Calculated properties

crystal & symmetry & system & functional & remark & result \\
\hline
zincblende ZnS & - & La incorporated on the Zn sublattice (LaZn) & r2SCAN meta-GGA & - & number of unpaired electrons in the +1 charge state 0.0; number of unpaired electrons in the 0 charge state 1 \\
α-TeO$_{2}$ & - & Pt incorporated on the Te sublattice (PtTe) & r2SCAN meta-GGA & the spin is unsure & number of unpaired electrons in the +2 charge state 0.0; number of unpaired electrons in the +1 charge state 1; number of unpaired electrons in the 0 charge state 2; number of unpaired electrons in the -1 charge state 1; number of unpaired electrons in the -2 charge state 0.0; number of unpaired electrons in the -4 charge state 0.0 \\
1T-HfS2 & P-3m1 & Ag on Hf's site & r²SCAN+rVV10 & the spin is unsure; a lower state may be missing & number of unpaired electrons in the -2 charge state 1; number of unpaired electrons in the -3 charge state 0.0; Ag site-projected magnetic moment inside the PAW augmentation sphere, defect charge -2 0.23 μ_B \\
ordered inverse spinel Zn$_{2}$SnO$_{4}$ & P4$_{1}$22 & F in an interstitial position ($\mathrm{F_{i}}$) & r2SCAN meta-GGA & the spin is unsure; a lower state may be missing; the guest may have taken a host atom's site & number of unpaired electrons in the +2 charge state 1; number of unpaired electrons in the +1 charge state 0.0; F site-projected magnetic moment inside the PAW augmentation sphere, defect charge +2 0.00 μ_B \\
ordered Mg$_{0.125}$Zn$_{0.875}$Se & F$\bar{4}$3m & N incorporated on the Se sublattice (NSe), ordered alloy, 16e site, 3 Zn + 1 Mg neighbours at a mean 2.47 Å & r2SCAN meta-GGA & - & number of unpaired electrons in the 0 charge state 1; number of unpaired electrons in the -1 charge state 0.0 \\
zircon-type HfSiO$_{4}$ & - & Re incorporated on the Hf sublattice (ReHf) & r2SCAN meta-GGA & the spin is unsure & number of unpaired electrons in the -3 charge state 0.0; Re site-projected magnetic moment inside the PAW augmentation sphere, defect charge +2 0.78 μ_B; Re site-projected magnetic moment inside the PAW augmentation sphere, defect charge +1 1.64 μ_B; Re site-projected magnetic moment inside the PAW augmentation sphere, defect charge 0 2.53 μ_B; Re site-projected magnetic moment inside the PAW augmentation sphere, defect charge -1 3.41 μ_B; Re site-projected magnetic moment inside the PAW augmentation sphere, defect charge -2 0.95 μ_B \\
ordered GeSe$_{0.75}$S$_{0.25}$ & P$\bar{1}$ & Sb incorporated on the Se sublattice (SbSe), alloy with ordered site occupancy, 2i crystallographic site with 3 adjacent germanium atoms, 2.57 Å away on average & r²SCAN+rVV10 & - & number of unpaired electrons in the 0 charge state 1; number of unpaired electrons in the -1 charge state 0.0; Sb site-projected magnetic moment inside the PAW augmentation sphere, defect charge 0 0.15 μ_B \\
corundum-type Ga$_{2}$O$_{3}$ & - & Be incorporated on the Ga sublattice (BeGa) & r2SCAN meta-GGA & - & number of unpaired electrons in the +3 charge state 0.0; number of unpaired electrons in the +2 charge state 1; number of unpaired electrons in the +1 charge state 0.0; number of unpaired electrons in the -1 charge state 0.0; Be site-projected magnetic moment inside the PAW augmentation sphere, defect charge +2 0.00 μ_B \\
ordered In$_{0.25}$Al$_{0.75}$P & P$\bar{4}$3m & Sn incorporated on the Al sublattice (SnAl), atomically ordered alloy & r2SCAN meta-GGA & - & number of unpaired electrons in the +1 charge state 0.0; number of unpaired electrons in the 0 charge state 1 \\
C-type Sc$_{2}$O$_{3}$ & - & Ru in an interstitial position ($\mathrm{Ru_{i}}$) & r2SCAN meta-GGA & the spin is unsure; a lower state may be missing & number of unpaired electrons in the +3 charge state 1; number of unpaired electrons in the +2 charge state 0.0; number of unpaired electrons in the +1 charge state 1; number of unpaired electrons in the 0 charge state 0.0; Ru site-projected magnetic moment inside the PAW augmentation sphere, defect charge +3 0.81 μ_B; Ru site-projected magnetic moment inside the PAW augmentation sphere, defect charge +1 0.80 μ_B \\
rhombohedral BaTiO$_{3}$ & - & Pt in an interstitial position ($\mathrm{Pt_{i}}$) & r2SCAN meta-GGA & the spin is unsure; a lower state may be missing & number of unpaired electrons in the +5 charge state 3; number of unpaired electrons in the +4 charge state 2; number of unpaired electrons in the +3 charge state 1; number of unpaired electrons in the +2 charge state 0.0; number of unpaired electrons in the +1 charge state 1; Pt site-projected magnetic moment inside the PAW augmentation sphere, defect charge +5 0.85 μ_B \\
α-As$_{2}$Te$_{3}$ & - & C in an interstitial position ($\mathrm{C_{i}}$) & r²SCAN+rVV10 & the spin is unsure; a lower state may be missing & number of unpaired electrons in the -2 charge state 0.0 \\